Computed values

| Formula | System | Functional | Remark | Result |
|---|---|---|---|---|
| clean Ru(0001) surface | reaction [C2H5S]* + Ru(tmm)(CO)3 → [C2H5S]Ru(tmm)(CO)2* + CO (Ru(tmm)(CO)3 = tricarbonyl(trimethylenemethane)ruthenium) at a full inhibitor layer of ethanethiol (bound by EtSH → C2H5S* + ½ H2; 6.3 per nm²), less one molecule per cell,, 1.57 nm² supercell, gas pressure 10 Pa | transition-state theory on rev-vdW-DF2//r2SCAN+rVV10 | not checked against measurements; from a constrained structure, not a true saddle; other bonds change too; the top may be a constrained point on the way into the layer; with estimated vibrations | lg(k/s⁻¹) for the reaction starting from the adsorbed state, 250 °C -15.4 |
| methyl-terminated amorphous SiO₂ with residual OH (2.8 Si-CH₃ and 1.4 OH per nm²), a model of SiOCH | reaction CF3C2H4SH → C3H4F3S* + H* (by S-H scission, opening one of the surface's Si-O bonds), 1.45 nm² supercell, gas pressure 10 Pa | transition-state theory on optB88-vdW//r2SCAN+rVV10 | r2SCAN+rVV10 missed its lab check on sticking probabilities; one patch of a glass that a learned potential made; the slab may have a lower form; with estimated vibrations | lg(k/s⁻¹) for the reaction starting from the adsorbed state, 250 °C -2.0 |
| a-Si₃N₄ with an areal density of 4.3 per nm² for NH₂ and 4.3 per nm² for NH | reaction RuO4 → RuO4* (in which the surface's Si-N bond parts) at a full inhibitor layer of trichloro(propyl)silane (bound by Si(nPr)Cl3 + H* → SiC3H7Cl2* + HCl; 2.6 per nm²), 1.16 nm² supercell, gas pressure 10 Pa | transition-state theory on rev-vdW-DF2//r2SCAN+rVV10 | not checked against measurements; from a constrained structure, not a true saddle; its edge-sharing tetrahedra may be unusually reactive; its electronic state is in doubt; one patch of a glass that a learned potential made; the slab has a lower form; with estimated vibrations | lg(k/s⁻¹) for the reaction starting from the adsorbed state, 250 °C -27.3 |
| amorphous Al₂O₃ film surface with an areal OH density of 7.2/nm² | reaction MoCl5 → MoCl4* + Cl* at a full inhibitor layer of benzenethiol (bound by PhSH + OH* → C6H5S* + H2O; 2.7 per nm²), less one molecule per cell,, 1.11 nm² supercell, gas pressure 10 Pa | transition-state theory on rev-vdW-DF2//r2SCAN+rVV10 | not checked against measurements; one patch of a glass that a learned potential made; the slab has a lower form; with estimated vibrations | lg(k/s⁻¹) for the reaction starting from the adsorbed state, 400 °C 6.2 |
| silicon (100) surface, 2×1 dimer reconstruction, with one hydrogen atom on each dimer atom | reaction AcOH → C2H4O2* (in which the surface's Si-Si bond parts; AcOH = acetic acid), 1.18 nm² supercell, gas pressure 10 Pa | transition-state theory on rev-vdW-DF2//r2SCAN+rVV10 | this method missed its lab check on sticking probabilities; with estimated vibrations | lg(k/s⁻¹) for the reaction starting from the adsorbed state, 250 °C -2.4 |
| clean W(110) surface | reaction [C4H7O]* + HfCp(NMe2)3 → NMe2* + [C4H7O]Hf(C5H5)(NMe2)2* (HfCp(NMe2)3 = (cyclopentadienyl)tris(dimethylamido)hafnium) at a full inhibitor layer of butanal (bound by butanal → C4H7O* + ½ H2; 4.0 per nm²), 1.48 nm² supercell, gas pressure 10 Pa | transition-state theory on rev-vdW-DF2//r2SCAN+rVV10 | not checked against measurements; from a constrained structure, not a true saddle; with estimated vibrations | lg(k/s⁻¹) for the reaction starting from the adsorbed state, 250 °C -35.1 |
| amorphous HfO₂ film surface with an areal OH density of 6.7/nm² | reaction [C5H7O2]* + Hf(OtBu)4 → OtBu* + [C5H7O2]Hf(OtBu)3* (Hf(OtBu)4 = tetrakis(tert-butoxo)hafnium) at a full inhibitor layer of acetylacetone (enol) (bound by Hacac + OH* → C5H7O2* + H2O; 3.3 per nm²), less one molecule per cell,, 1.19 nm² supercell, gas pressure 10 Pa | transition-state theory on HSE06-D3(BJ)//r2SCAN+rVV10 | not checked against measurements; an unconfirmed saddle; crowded by its periodic images; one patch of a glass that a learned potential made; with estimated vibrations | lg(k/s⁻¹) for the reaction starting from the adsorbed state, 250 °C -9.3 |
| pristine TiN(100) | reaction MoOCl4 → MoOCl3* + Cl* at a full inhibitor layer of aniline (bound by aniline → C6H6N* + ½ H2; 4.5 per nm²), 1.78 nm² supercell, gas pressure 10 Pa | transition-state theory on optB88-vdW//r2SCAN+rVV10 | not checked against measurements; an unconfirmed saddle; its electronic state is in doubt; the adsorbed precursor is ionized, so this holds only at about one per cell; the top may be a constrained point on the way into the layer; with estimated vibrations | lg(k/s⁻¹) for the reaction starting from the adsorbed state, 400 °C 3.2 |